Relaxed structures from a DFT study of the reaction Al-N + H2S → Al-SH + H-N of one molecule with one Al-N bond in amorphous AlN

They can include metastable forms, forms that only their symmetry keeps from distorting, and reference structures, such as a clean host or a free molecule. Many lattices were held, and may come from another functional. Learned potentials proposed many of the starting structures, and made any amorphous part.

A cell of the film after the reaction (54 Al, 2 H, 54 N and 1 S atoms), relaxed in r2SCAN+rVV10:
111
Lattice="10.7429 0.1716 0.0752 0.1705 10.4716 0.0191 0.0749 0.0191 10.5014" pbc="T T T"
Al 5.089 0.634 0.121
N 8.524 3.454 0.125
Al 10.449 6.716 0.273
Al 7.006 7.563 0.364
N 5.391 6.716 0.678
Al 3.701 3.27 0.752
N 8.442 6.364 0.818
N 2.556 7.705 0.763
Al 7.897 0.333 0.889
N 10.558 8.498 0.853
Al 4.296 8.188 1.011
Al 2.534 5.952 1.246
N 7.511 9.075 1.399
N 5.356 3.713 1.495
N 0.673 5.624 1.455
N 2.298 10.463 1.719
H 10.029 0.53 1.816
N 10.584 2.628 1.769
Al 1.413 8.72 1.865
N 5.178 0.665 1.956
Al 8.745 3.062 1.985
Al 9.136 8.396 2.044
Al 0.781 3.96 2.116
Al 5.255 5.459 2.101
N 7.713 1.596 2.166
N 2.43 3.075 2.157
Al 1.368 1.542 2.347
Al 5.96 2.27 2.376
Al 8.208 5.899 2.728
N 3.533 5.713 2.836
N 4.531 8.684 2.765
Al 6.239 9.556 2.793
S 10.067 10.241 2.938
Al 3.889 10.44 2.859
Al 0.4 6.335 3.185
N 9.37 7.16 3.421
N 8.603 4.227 3.468
N 6.483 5.909 3.473
Al 2.83 4.185 3.64
N 1.595 7.786 3.574
Al 3.518 7.347 3.773
N 0.766 4.556 3.936
Al 7.663 1.182 4.016
H 1.553 0.134 4.06
N 1.192 1.092 4.204
N 6.302 2.491 4.214
Al 6.784 4.239 4.348
N 7.109 9.972 4.346
N 3.905 0.491 4.687
Al 9.935 3.622 4.692
Al 10.378 0.635 5.047
N 9.075 1.943 4.994
N 3.473 3.182 5.026
Al 6.057 6.62 5.199
Al 9.187 7.659 5.211
Al 2.561 1.6 5.314
Al 4.954 2.037 5.277
N 4.573 7.729 5.349
Al 1.015 8.142 5.345
N 10.142 9.293 5.397
Al 0.941 5.208 5.737
N 2.643 5.853 5.79
Al 4.108 9.503 5.826
N 5.855 4.869 5.986
Al 6.914 9.308 6.015
N 7.515 7.484 6.144
N 10.666 6.889 6.158
Al 3.778 4.5 6.279
N 10.707 3.892 6.446
N 2.336 8.909 6.439
Al 3.333 7.245 6.713
Al 8.889 1.696 6.802
N 10.568 0.843 7.052
Al 9.734 9.778 7.084
N 2.43 1.374 7.158
N 5.345 2.297 7.231
N 5.388 9.741 7.176
N 7.984 10.527 7.193
Al 1.229 2.782 7.463
Al 6.439 3.874 7.489
Al 1.657 10.319 7.516
Al 6.139 0.751 7.78
N 2.839 3.914 7.796
N 8.167 2.992 7.858
Al 7.379 6.649 7.908
Al 9.695 4.161 8.006
Al 10.325 7.032 8.008
Al 3.691 2.303 8.209
N 8.987 5.799 8.453
N 3.898 7.227 8.506
N 9.701 8.76 8.58
Al 5.126 8.655 8.691
N 6.382 5.188 8.852
Al 7.992 9.544 8.884
N 0.432 3.365 9.066
Al 1.883 4.754 9.146
N 0.955 6.451 9.122
N 6.906 8.084 9.056
N 1.681 9.684 9.275
Al 2.291 7.805 9.444
Al 8.042 2.117 9.507
Al 4.765 5.848 9.633
N 6.789 0.708 9.665
Al 10.643 9.713 9.913
N 3.725 1.759 10.025
Al 7.99 5.094 9.995
N 9.428 0.832 10.157
N 4.53 9.536 10.205
Al 2.755 0.069 10.363
N 3.272 4.894 10.386
Al 10.321 2.582 10.451

A cell of the film with the gas or its products, at a minimum along the reaction's path (54 Al, 2 H, 54 N and 1 S atoms), relaxed in r2SCAN+rVV10:
111
Lattice="10.7429 0.1716 0.0752 0.1705 10.4716 0.0191 0.0749 0.0191 10.5014" pbc="T T T"
Al 5.033 0.604 0.105
N 8.478 3.417 0.142
Al 10.476 6.705 0.239
Al 6.962 7.518 0.331
Al 3.674 3.224 0.728
N 5.375 6.659 0.669
N 2.567 7.632 0.703
Al 7.802 0.291 0.838
N 8.454 6.378 0.816
N 10.554 8.495 0.879
Al 4.291 8.139 0.987
Al 2.537 5.889 1.225
N 0.667 5.6 1.42
N 7.455 9.031 1.37
N 5.344 3.653 1.453
N 10.566 2.587 1.714
N 2.205 10.43 1.739
Al 1.481 8.631 1.776
H 10.119 0.388 1.864
N 5.123 0.624 1.941
Al 9.044 8.225 1.934
Al 8.736 2.978 1.99
N 2.41 3.048 2.123
Al 0.755 3.929 2.078
Al 5.255 5.391 2.094
N 7.715 1.484 2.203
Al 1.313 1.537 2.421
Al 5.928 2.219 2.365
Al 8.235 5.786 2.749
N 4.478 8.649 2.739
N 3.531 5.685 2.819
Al 6.181 9.522 2.774
Al 3.809 10.401 2.849
S 9.849 10.229 2.997
Al 0.384 6.299 3.156
H 0.231 9.319 3.184
N 9.351 7.117 3.401
N 8.653 4.112 3.48
N 6.5 5.819 3.463
N 1.552 7.786 3.535
Al 2.784 4.163 3.615
Al 3.501 7.312 3.762
N 0.799 4.574 3.889
Al 7.551 1.148 4.087
N 0.863 1.568 4.237
N 6.21 2.451 4.197
N 7.018 9.924 4.347
Al 6.825 4.16 4.369
N 3.748 0.474 4.646
Al 10.162 3.308 4.632
N 3.415 3.172 5.011
Al 10.378 0.654 5.117
N 8.945 1.84 5.062
Al 2.394 1.618 5.226
Al 6.041 6.564 5.175
Al 9.163 7.618 5.19
Al 4.842 2.008 5.258
N 4.56 7.708 5.327
Al 1 8.103 5.344
N 10.129 9.271 5.364
Al 0.896 5.174 5.691
N 2.603 5.849 5.771
Al 4.035 9.494 5.801
N 5.843 4.831 5.982
Al 6.842 9.243 6.011
N 10.637 6.864 6.141
N 7.491 7.441 6.126
Al 3.736 4.482 6.254
N 10.711 3.847 6.421
N 2.302 8.869 6.45
Al 3.322 7.219 6.695
Al 8.813 1.621 6.839
N 10.511 0.779 7.089
N 2.38 1.354 7.111
Al 9.69 9.711 7.067
N 5.307 2.253 7.212
N 5.323 9.713 7.156
N 7.931 10.451 7.203
Al 1.221 2.781 7.445
Al 6.403 3.831 7.483
Al 1.622 10.301 7.513
Al 6.093 0.708 7.766
N 2.825 3.893 7.783
N 8.128 2.955 7.868
Al 9.668 4.12 7.947
Al 7.349 6.599 7.886
Al 10.3 6.988 7.988
Al 3.651 2.261 8.174
N 8.966 5.756 8.433
N 3.886 7.186 8.483
N 9.672 8.708 8.582
Al 5.088 8.626 8.672
N 6.367 5.151 8.847
Al 7.964 9.499 8.877
N 0.398 3.347 9.043
N 6.867 8.045 9.031
Al 1.861 4.723 9.13
N 0.942 6.431 9.094
N 1.649 9.654 9.273
Al 2.284 7.777 9.394
Al 7.988 2.101 9.513
Al 4.748 5.801 9.615
N 6.737 0.683 9.665
Al 10.609 9.691 9.902
N 3.675 1.719 9.999
Al 7.99 5.064 9.983
N 9.366 0.786 10.147
N 4.483 9.501 10.194
Al 10.286 2.554 10.42
N 3.26 4.848 10.359
Al 2.873 10.527 10.384

A cell of the film after the reaction (54 Al, 2 H, 54 N and 1 S atoms), relaxed in r2SCAN+rVV10:
111
Lattice="10.7429 0.1716 0.0752 0.1705 10.4716 0.0191 0.0749 0.0191 10.5014" pbc="T T T"
Al 5.054 0.624 0.133
N 8.492 3.371 0.146
Al 10.231 6.479 0.141
Al 6.966 7.509 0.398
N 10.274 8.316 0.609
N 5.329 6.713 0.716
Al 3.686 3.279 0.757
N 2.434 7.771 0.849
H 0.515 8.024 0.818
Al 7.828 0.293 0.879
N 8.326 6.236 0.863
Al 4.244 8.182 1.05
Al 2.484 5.963 1.269
N 0.599 5.639 1.419
N 7.486 9.025 1.424
N 5.371 3.689 1.47
H 10.149 0.388 1.676
N 10.599 2.613 1.733
N 2.199 0.1 1.807
N 5.208 0.636 1.965
Al 8.77 2.98 2.02
N 2.426 3.113 2.142
Al 0.762 3.972 2.09
Al 5.254 5.423 2.129
Al 9.089 8.332 2.058
N 7.741 1.506 2.211
Al 1.754 8.862 2.239
Al 5.984 2.251 2.374
Al 1.354 1.607 2.474
N 3.532 5.708 2.84
Al 8.227 5.791 2.766
N 4.438 8.688 2.813
Al 6.208 9.5 2.8
S 10.307 10.104 2.816
Al 3.922 10.51 2.926
Al 0.392 6.32 3.185
N 9.36 7.118 3.421
N 8.672 4.126 3.506
N 6.5 5.835 3.51
Al 2.796 4.189 3.642
N 1.634 7.725 3.686
N 0.821 4.603 3.913
Al 3.53 7.259 3.889
Al 7.588 1.117 4.064
N 6.252 2.447 4.22
N 0.915 1.634 4.283
Al 6.852 4.164 4.392
N 7.061 9.891 4.358
Al 10.203 3.314 4.65
N 3.801 0.512 4.723
Al 10.417 0.62 5.01
N 8.997 1.809 5.008
N 3.447 3.204 5.038
Al 6.078 6.562 5.238
Al 9.185 7.629 5.209
Al 2.43 1.652 5.282
Al 4.882 2.051 5.296
N 10.163 9.266 5.341
N 4.608 7.719 5.411
Al 1.017 8.108 5.418
Al 0.926 5.189 5.719
N 2.644 5.874 5.811
Al 4.055 9.511 5.859
N 5.866 4.828 6.012
Al 6.846 9.241 6.032
N 10.65 6.862 6.168
N 7.528 7.44 6.186
Al 3.769 4.502 6.29
N 10.72 3.871 6.457
N 2.325 8.889 6.508
Al 8.864 1.661 6.797
Al 3.338 7.24 6.772
Al 9.682 9.755 7.005
N 10.534 0.795 7.069
N 2.398 1.376 7.162
N 5.321 2.275 7.245
N 5.344 9.72 7.209
N 7.934 10.493 7.185
Al 1.236 2.803 7.479
Al 6.418 3.84 7.508
Al 1.623 10.328 7.543
Al 6.109 0.728 7.778
N 2.852 3.916 7.82
N 8.156 2.974 7.863
Al 9.692 4.144 8.006
Al 7.392 6.626 7.968
Al 10.331 7.02 7.997
Al 3.671 2.284 8.215
N 9.657 8.73 8.481
N 9.018 5.787 8.588
N 3.872 7.227 8.57
Al 5.097 8.65 8.736
Al 7.964 9.508 8.85
N 6.357 5.161 8.874
N 0.42 3.365 9.081
N 0.957 6.437 9.111
N 6.878 8.058 9.095
Al 1.883 4.759 9.151
N 1.63 9.69 9.329
Al 8.026 2.065 9.498
Al 2.251 7.812 9.475
N 6.751 0.673 9.671
Al 4.74 5.839 9.659
Al 10.561 9.696 9.802
N 3.699 1.755 10.04
N 9.379 0.779 10.147
Al 7.891 4.985 10.051
N 4.472 9.526 10.246
Al 2.711 0.092 10.418
Al 10.305 2.552 10.443
N 3.247 4.918 10.41

A cell of the film after the reaction (54 Al, 2 H, 54 N and 1 S atoms), relaxed in r2SCAN+rVV10:
111
Lattice="10.7071 0.0089 -0.0502 0.0083 10.5959 -0.0357 -0.0521 -0.0339 10.4276" pbc="T T T"
Al 3.697 7.218 0.007
Al 9.773 8.922 -0.043
Al 1.88 9.496 -0.007
N 4.417 5.356 0.061
N 5.164 8.306 0.145
Al 4.587 10.057 0.142
N 0.14 5.95 0.384
Al 6.883 8.681 0.489
Al 5.97 1.772 0.575
N 4.06 1.877 0.592
Al 8.941 6.12 0.664
Al 3.568 3.722 0.794
Al 0.543 4.14 0.753
N 8.495 7.952 1.019
Al 8.593 3.207 1.148
N 6.697 3.396 1.05
N 0.554 8.95 1.104
N 3.18 9.948 1.313
N 6.554 10.521 1.347
Al 8.541 0.247 1.514
Al 0.938 7.158 1.574
N 2.846 7.096 1.739
Al 4.107 5.804 1.947
N 8.665 4.87 2.008
Al 3.19 1.039 2.069
N 9.015 1.842 2.303
N 3.533 4.212 2.564
N 0.583 3.902 2.736
Al 6.988 4.483 2.65
N 5.705 5.762 2.69
Al 3.223 8.653 2.68
Al 0.603 9.947 2.738
Al 8.962 8.034 2.839
N 10.517 6.933 2.986
N 9.404 9.93 2.992
N 1.537 1.118 3.149
Al 5.736 10.357 3.1
Al 10.679 2.247 3.239
Al 9.983 5.172 3.254
N 4.494 1.146 3.381
N 4.858 8.748 3.631
Al 2.172 4.199 3.781
Al 5.946 7.162 3.803
Al 8.593 0.87 3.888
N 7.736 7.264 3.941
N 1.694 8.901 3.856
Al 4.911 4.579 4.136
N 6.635 3.596 4.322
N 6.888 0.511 4.412
Al 0.935 7.266 4.44
Al 3.032 1.414 4.506
Al 5.725 1.978 4.611
H 9.278 9.438 4.738
N 9.608 2.003 4.937
N 1.75 5.615 4.92
N 3.394 3.2 4.979
N 9.457 4.969 5.048
N 4.91 6.169 5.253
Al 8.382 3.519 5.381
Al 8.677 6.699 5.422
Al 4.257 9.088 5.394
Al 1.805 9.542 5.604
N 3.235 0.09 5.789
S 8.548 9.026 5.823
N 10.578 7.265 5.934
Al 3.172 6.154 6.008
Al 0.253 5.455 6.145
Al 6.841 10.509 6.116
N 2.817 8.052 6.228
N 5.437 1.807 6.547
Al 9.85 1.208 6.579
Al 5.834 7.113 6.576
N 5.689 9.094 6.569
Al 3.886 3.158 6.746
N 0.495 10.254 6.725
N 7.56 6.561 6.974
Al 10.362 8.633 7.098
N 8.177 3.466 7.301
H 8.625 10.285 7.312
Al 4.169 0.608 7.357
N 8.2 0.637 7.357
N 3.134 4.776 7.401
Al 1.396 0.854 7.84
N 2.911 2.009 7.911
Al 6.568 2.496 7.919
Al 7.359 5.001 7.906
N 0.046 2.114 7.96
N 0.305 4.991 7.982
Al 3.182 8.25 7.995
N 4.724 7.086 8.106
Al 1.778 3.848 8.306
Al 9.75 3.613 8.367
N 5.803 4.158 8.454
Al 4.41 5.335 8.562
Al 8.134 7.368 8.595
Al 5.53 8.73 8.556
N 4.007 9.917 8.694
N 9.938 7.93 8.758
Al 7.698 0.154 9.1
Al 0.528 6.571 9.133
N 7.267 8.942 9.073
N 6.363 1.327 9.314
N 2.127 7.733 9.4
N 7.755 5.755 9.627
N 1.368 0.502 9.701
Al 10.411 1.4 9.739
Al 2.686 1.801 9.759
N 9.178 0.09 10.231
N 9.809 3.123 10.234
N 1.98 3.515 10.172
Al 6.244 4.719 10.251

A cell of the film after the reaction (54 Al, 2 H, 54 N and 1 S atoms), relaxed in r2SCAN+rVV10:
111
Lattice="10.9752 -0.1282 -0.0879 -0.1298 10.3361 -0.1407 -0.0897 -0.1391 10.4446" pbc="T T T"
Al 9.175 2.553 -0.073
Al 2.839 6.758 -0.011
Al 9.4 7.28 0.006
N 5.595 2.491 0.146
N 6.01 5.4 0.099
N 10.531 3.809 0.236
N -0.099 8.309 0.503
Al 0.712 2.467 0.58
Al 7.073 6.775 0.577
N 3.741 8.299 0.673
Al 3.787 2.507 0.796
Al 10.801 9.957 0.921
N 1.586 5.931 1.062
Al 2.587 9.766 1.094
N 6.392 0.2 1.225
Al 7.546 9.266 1.227
N 8.725 6.128 1.294
Al 9.548 4.538 1.619
Al 6.702 2.017 1.676
N 8.435 2.748 1.675
N 3.529 0.979 1.827
Al 5.3 4.925 1.795
Al 0.721 7.378 1.806
N 3.861 3.72 2.142
N 6.649 7.792 2.103
N 9.137 9.921 2.112
Al 4.765 7.885 2.231
N 1.209 9.83 2.404
Al 5.096 0.32 2.583
Al 9.538 1.432 2.648
N 0.499 2.244 2.559
Al 2.724 5.175 2.559
N 4.273 6.221 2.78
Al 7.764 6.485 2.887
Al 2.012 1.173 3.017
N 6.755 4.904 3.024
N 5.897 1.8 3.394
N 9.868 4.572 3.446
N 4.553 9.237 3.488
Al 8.178 3.622 3.584
N 0.545 7.346 3.557
Al 4.301 2.732 3.75
Al 8.81 9.136 3.83
Al 0.433 3.681 3.934
Al 0.638 9.13 3.978
N 1.862 4.859 4.177
Al 5.4 5.575 4.229
N 8.764 1.896 4.25
Al 10.237 6.233 4.323
N 8.686 7.233 4.278
N 2.913 1.399 4.657
Al 5.87 8.771 4.786
Al 7.016 1.322 4.859
N 7.388 9.807 4.861
Al 3.391 9.854 4.877
N 4.652 4.062 4.972
N 10.258 9.829 5.021
Al 1.708 6.957 5.12
N 1.89 8.885 5.312
N 5.972 6.935 5.35
Al 9.981 1.48 5.578
S 7.304 3.924 5.557
Al 3.047 4.612 5.605
N 0.267 3.012 5.72
Al 7.776 6.617 5.877
N 0.193 6.494 6.12
N 4.627 9.251 6.147
Al 1.91 2.083 6.231
H 8.33 3.461 6.274
N 3.119 6.352 6.282
Al 8.658 9.549 6.324
Al 0.712 9.575 6.526
N 6.077 1.641 6.614
Al 5.039 3.221 6.613
Al 4.633 7.426 6.598
Al -0.117 4.717 6.679
N 9.019 5.383 6.857
N 3.148 3.227 7.012
N 8.167 7.961 7.123
N 9.193 0.919 7.2
Al 5.297 0.16 7.465
N 1.285 0.857 7.538
H 6.567 4.644 7.499
Al 9.881 7.062 7.46
Al 7.573 1.523 7.851
Al 2.181 6.159 7.869
N 10.652 8.837 7.856
N 5.694 4.376 7.97
N 0.97 4.7 8.234
Al 10.546 0.396 8.447
N 5.252 7.559 8.413
Al 8.879 4.694 8.504
Al 7.016 8.47 8.507
N 6.804 -0.002 8.644
Al 2.519 3.747 8.689
N 2.195 7.657 8.895
N 4.119 0.097 8.997
N 8.008 3.082 9.006
Al 5.024 5.787 8.967
Al 2.382 0.821 9.094
N 9.92 6.067 9.165
Al 3.824 8.585 9.207
N 3.325 5.316 9.257
Al 0.748 8.597 9.388
Al 6.307 3.663 9.616
Al 0.34 5.165 9.949
Al 5.66 0.546 10.016
N 2.268 2.483 10.034
N 7.752 8.065 10.131
N 10.216 0.955 10.244
N 1.385 10.114 10.175

A cell of the film with the gas or its products, at a minimum along the reaction's path (54 Al, 2 H, 54 N and 1 S atoms), relaxed in r2SCAN+rVV10:
111
Lattice="10.9752 -0.1282 -0.0879 -0.1298 10.3361 -0.1407 -0.0897 -0.1391 10.4446" pbc="T T T"
N 5.641 2.506 0.137
N 6.207 5.353 0.147
Al 2.802 6.753 0.129
N 10.762 8.105 0.208
N 10.532 3.862 0.254
Al 0.715 2.538 0.638
Al 7.124 6.831 0.569
N 3.774 8.294 0.733
Al 3.855 2.52 0.833
Al 10.808 9.921 0.918
Al 2.597 9.77 1.142
N 6.41 0.211 1.218
N 8.969 6.187 1.247
Al 7.617 9.335 1.202
N 1.573 6.059 1.356
N 8.464 2.725 1.551
Al 10.863 6.933 1.614
Al 6.764 2.025 1.712
Al 9.427 4.406 1.695
N 3.562 0.989 1.819
Al 5.56 4.793 1.823
H 1.831 6.777 2.075
N 6.785 7.826 2.082
N 9.151 10.066 2.075
N 4.056 3.688 2.191
Al 4.89 7.883 2.231
N 1.24 9.966 2.417
Al 5.12 0.353 2.579
N 0.488 2.316 2.58
N 4.636 6.123 2.65
Al 9.488 1.571 2.694
Al 2.972 5.139 2.683
Al 7.869 6.527 2.869
Al 2.062 1.274 3.022
H 2.362 8.299 3.125
N 7.042 4.89 3.242
N 10.686 7.749 3.192
N 5.914 1.81 3.41
N 10.035 4.696 3.478
N 4.619 9.264 3.482
Al 9.02 9.015 3.696
S 2.538 7.139 3.792
Al 4.355 2.785 3.864
Al 0.551 3.692 3.92
Al 0.63 9.251 3.952
N 2.169 4.444 4.208
Al 5.551 5.586 4.227
Al 8.422 4.039 4.347
Al 10.198 6.413 4.319
N 8.7 2.162 4.382
N 8.557 7.252 4.355
N 2.983 1.439 4.692
N 7.448 9.834 4.748
Al 7.042 1.318 4.812
Al 5.904 8.82 4.776
Al 3.428 9.92 4.882
N 10.258 9.994 5.004
N 4.864 4.13 5.088
N 5.897 6.985 5.377
N 1.819 9.123 5.43
Al 9.965 1.568 5.617
N 0.294 3.04 5.722
Al 3.194 4.655 5.697
Al 7.661 6.695 5.815
Al 1.719 7.306 5.755
N 8.59 4.86 6.09
N 0.036 6.554 6.118
N 4.658 9.312 6.155
Al 8.632 9.612 6.189
Al 1.989 2.19 6.252
Al 10.818 4.569 6.466
N 3.115 6.357 6.523
Al 0.622 9.868 6.511
N 6.205 1.767 6.569
Al 5.217 3.37 6.734
Al 4.64 7.48 6.658
N 3.277 3.288 7.113
N 8.159 7.998 7.061
N 9.219 0.896 7.207
Al 9.873 7.277 7.346
Al 5.301 0.265 7.448
N 1.281 1.023 7.616
Al 7.623 1.506 7.839
Al 8.01 4.594 7.816
N 10.712 8.893 7.827
N 6.069 4.534 7.969
N 0.97 4.704 8.147
Al 2.306 6.063 8.111
Al 10.553 0.464 8.487
N 5.253 7.566 8.459
Al 6.97 8.508 8.465
N 6.79 0.021 8.607
N 9.385 5.901 8.645
Al 2.538 3.716 8.788
N 8.058 3.011 8.909
N 4.127 0.115 9.001
Al 5.129 5.757 9.019
N 2.22 7.613 8.986
Al 2.391 0.839 9.16
Al 10.689 4.79 9.316
Al 3.839 8.588 9.286
N 3.399 5.261 9.429
Al 0.794 8.608 9.367
Al 6.422 3.639 9.626
Al 5.678 0.567 10.018
N 2.283 2.487 10.121
Al 9.219 7.101 10.064
N 7.723 8.104 10.072
N 10.292 0.989 10.243
N 1.42 10.069 10.192
Al 9.12 2.411 10.294

A cell of the film after the reaction (54 Al, 2 H, 54 N and 1 S atoms), relaxed in r2SCAN+rVV10:
111
Lattice="10.9752 -0.1282 -0.0879 -0.1298 10.3361 -0.1407 -0.0897 -0.1391 10.4446" pbc="T T T"
N 5.632 2.517 0.164
N 10.541 3.856 0.247
N 6.168 5.37 0.181
Al 2.797 6.757 0.156
N 10.814 8.076 0.232
Al 0.709 2.494 0.635
Al 7.135 6.831 0.563
H 1.246 5.058 0.848
N 3.764 8.294 0.752
Al 3.842 2.543 0.864
Al 10.799 9.912 0.935
N 6.406 0.216 1.24
Al 7.613 9.335 1.218
Al 2.576 9.766 1.186
N 1.579 5.9 1.331
N 8.962 6.175 1.253
N 8.463 2.725 1.558
Al 6.756 2.039 1.73
Al 9.419 4.404 1.7
Al 0.009 7.046 1.727
N 3.553 1.001 1.845
Al 5.513 4.843 1.87
N 6.77 7.82 2.071
N 9.149 10.061 2.081
N 4.013 3.735 2.215
Al 4.89 7.9 2.237
N 1.189 10.016 2.406
Al 5.113 0.365 2.598
N 0.478 2.344 2.58
Al 9.488 1.569 2.703
Al 2.923 5.216 2.751
N 4.598 6.166 2.759
Al 7.863 6.535 2.866
Al 2.039 1.289 3.037
N 10.691 7.725 3.201
N 7.026 4.903 3.255
N 5.907 1.826 3.427
N 10.02 4.691 3.485
S 2.319 7.327 3.534
N 4.633 9.273 3.509
Al 9.076 9.025 3.707
Al 4.344 2.8 3.87
Al 0.538 3.69 3.933
Al 0.743 9.184 3.929
H 3.501 7.531 4.121
N 2.135 4.463 4.253
Al 5.562 5.585 4.278
Al 10.165 6.4 4.324
N 8.702 2.162 4.39
Al 8.408 4.038 4.352
N 8.548 7.271 4.351
N 2.975 1.447 4.705
Al 7.045 1.325 4.825
Al 5.929 8.836 4.798
N 7.466 9.848 4.758
Al 3.443 9.949 4.911
N 10.29 9.971 5.011
N 4.864 4.125 5.111
N 5.901 7 5.407
N 1.871 9.094 5.472
Al 9.973 1.55 5.618
N 0.289 3.027 5.729
Al 3.196 4.651 5.71
Al 1.737 7.25 5.655
Al 7.668 6.711 5.821
N 8.565 4.876 6.085
N 0.043 6.55 6.102
N 4.682 9.329 6.173
Al 8.65 9.612 6.192
Al 1.984 2.188 6.264
Al 10.845 4.566 6.443
N 3.13 6.378 6.488
Al 0.644 9.842 6.516
N 6.213 1.774 6.589
Al 4.654 7.505 6.692
Al 5.213 3.368 6.758
N 3.273 3.289 7.127
N 8.168 8.008 7.068
N 9.226 0.896 7.214
Al 9.881 7.277 7.354
Al 5.316 0.274 7.475
N 1.286 1.014 7.623
Al 7.989 4.605 7.814
N 10.72 8.886 7.841
Al 7.633 1.511 7.853
N 6.059 4.538 7.995
N 0.966 4.714 8.137
Al 2.307 6.088 8.094
Al 10.562 0.453 8.486
N 5.264 7.579 8.488
Al 6.994 8.521 8.486
N 6.802 0.035 8.637
N 9.363 5.907 8.647
Al 2.534 3.727 8.793
N 8.059 3.026 8.923
N 4.135 0.124 9.017
Al 5.12 5.767 9.039
N 2.234 7.617 9.002
Al 2.399 0.844 9.17
Al 10.628 4.74 9.255
Al 3.841 8.6 9.312
N 3.387 5.274 9.421
Al 0.811 8.614 9.376
Al 6.416 3.654 9.657
Al 5.677 0.58 10.041
N 2.278 2.499 10.131
Al 9.25 7.086 10.104
N 7.759 8.109 10.086
N 10.281 0.976 10.244
N 1.429 10.077 10.203
Al 9.112 2.398 10.304
